Calculated properties

With DFT-r2SCAN, we obtain for Sr2SiF8 (C2/m) an atomic volume of 14.1 Å³/atom.
Calculations on langbeinite-type Mo3Mg2Tl2O12 with DFT-r2SCAN yield a principal EFG component Vzz at the Mo site of 3.91 ×10²¹ V/m², an asymmetry parameter of the electric field gradient at Mo of 0.46, an absolute value of the nuclear quadrupole coupling constant of molybdenum of 2.08 MHz and a highest Mo NQR frequency of 0.602 MHz.
With DFT-r2SCAN, we obtain for Au4Sc2YSi4 (Immm) a small-sphere absorption in water over the 400–700 nm range of 12 μm²/μm³ and a small-sphere absorption in water over the 700–1350 nm range of 4.4 μm²/μm³.
Calculations on AuRuTa (I4mm) with DFT-r2SCAN yield an αs (opaque sample) of 45 %, a VLT (10 nm film) of 11 %, a bandwidth of hyperbolic dispersion of 0.00 eV and an absorptive part ε2 of the interband dielectric function averaged from 800 to 2500 nm of 25.